Calculated properties

When HfZrCB [P4/mmm] is calculated with RPA@r2SCAN, the formation energy from the elements is -0.69 eV atom⁻¹. We ran AM05 on Pt4Pd3In [I4/mmm] and found that its formation energy from the elements is -0.20 eV atom⁻¹. We ran r2SCAN+SOC on Y2Sc2Sn2N [I4/mmm] and found that its formation energy from the elements is -1.28 eV atom⁻¹. We ran LAK on stannite-type Cu$_2$HgSnS$_4$ (remark: doubtful: it includes the strain energy of another functional's geometry) and found that its formation energy from the elements is -0.41 eV atom⁻¹. We ran HSE06+D3(BJ) on PdPtS4Cl4 [P-1] and found that its formation energy from the elements is -0.46 eV atom⁻¹. When Au$_8$Sn [No. 139] is calculated with r2SCAN+rVV10, the formation energy from the elements is 0.00 eV atom⁻¹. When In$_3$GaAsPSb$_2$ [No. 8] is calculated with r2SCAN, the formation energy from the elements is -0.29 eV atom⁻¹. We ran PBEsol on magnesium silicon phosphide [No. 8] and found that its formation energy from the elements is -0.35 eV atom⁻¹. When CaRhPtO$_6$ [No. 149] is calculated with r2SCAN+rVV10, the formation energy from the elements is -1.27 eV atom⁻¹. We ran HSE06 on RbBiIn$_2$Cl$_6$ [No. 146] and found that its formation energy from the elements is -1.19 eV atom⁻¹. When Hf$_2$SnPbO$_8$ [No. 5] is calculated with PBEsol, the formation energy from the elements is -2.38 eV atom⁻¹. We ran HSE06 on Hf$_3$ZrC$_2$N$_2$ [No. 65] (remark: doubtful: it includes the strain energy of another functional's geometry) and found that its formation energy from the elements is -1.50 eV atom⁻¹. When Cd$_2$InN [No. 166] is calculated with OFR2, the formation energy from the elements is 0.29 eV atom⁻¹. We ran PET-OMAD-S (machine-learned potential) on ZnScAlSe$_3$Te [No. 1] and found that its formation energy from the elements is -0.85 eV atom⁻¹. We ran rVV10 on L12 CrPd$_3$ [No. 221] (remark: not the ground state) and found that its formation energy from the elements is -0.03 eV atom⁻¹. When Zr2AgAl [P4/mmm] is calculated with PET-MAD-S 1.6 (machine-learned potential), the formation energy from the elements is -0.27 eV atom⁻¹. When InGa$_5$PSb$_5$ [No. 25] is calculated with HSE06 (remark: doubtful: it includes the strain energy of another functional's geometry), the formation energy from the elements is -0.24 eV atom⁻¹. We ran SOGGA on NaCdAs [No. 216] and found that its formation energy from the elements is -0.28 eV atom⁻¹. We ran optB88-vdW on ScPt$_2$Ga [No. 123] and found that its formation energy from the elements is -0.97 eV atom⁻¹. We ran SOGGA on ScHfZn$_4$ [No. 123] and found that its formation energy from the elements is -0.21 eV atom⁻¹. We ran r2SCAN on Ba$_2$Bi$_2$O$_2$S$_3$ [No. 12] and found that its formation energy from the elements is -1.73 eV atom⁻¹. We ran r2SCAN on HfTeF$_2$ [No. 160] and found that its formation energy from the elements is -2.63 eV atom⁻¹. We ran AM05 on Sn$_2$Bi$_2$Te$_5$ [No. 8] and found that its formation energy from the elements is -0.21 eV atom⁻¹. We ran PET-OMat-S (machine-learned potential) on Cd$_2$SeTe [No. 129] and found that its formation energy from the elements is -0.37 eV atom⁻¹. We ran LDA on ScPd$_2$Si$_2$ [No. 139] (remark: doubtful: it includes the strain energy of another functional's geometry) and found that its formation energy from the elements is -0.88 eV atom⁻¹. We ran MS-B86bl on Pb$_4$ZnS$_3$Se$_2$ [No. 160] and found that its formation energy from the elements is -0.39 eV atom⁻¹. We ran r2SCAN on CdBeZn2S4 [P3m1] and found that its formation energy from the elements is -0.94 eV atom⁻¹. We ran rVV10 on aluminum tantalate [No. 12] (remark: doubtful: it includes the strain energy of another functional's geometry) and found that its formation energy from the elements is -3.12 eV atom⁻¹. We ran HSE06 on GaMoO$_4$F [No. 129] and found that its formation energy from the elements is -2.07 eV atom⁻¹. We ran HSE06 on PtPdPb [No. 12] and found that its formation energy from the elements is -0.31 eV atom⁻¹. When MoPt2Se4Te2 [P-3m1] is calculated with r2SCAN+rVV10, the formation energy from the elements is -0.41 eV atom⁻¹. When CdNbNi2 [P4/mmm] is calculated with RPA@r2SCAN, the formation energy from the elements is -0.07 eV atom⁻¹.